DFT results

Ti2ZnN (Cmcm) was studied in BEEF-vdW (remark: doubtful: it includes the strain energy of another functional's geometry), where its formation energy equals -1.0 eV/atom. Within PBEsol, Bi12TiO20 (I23) is found to have a formation energy of -1.4 eV/atom. MnCrV2 (Fm-3m, #225) was studied in SOGGA11, where its formation energy equals -0.2 eV/atom. Within LDA, Ta2Re2S7Te (P3m1) (remark: doubtful: it includes the strain energy of another functional's geometry) is found to have a formation energy of -0.8 eV/atom.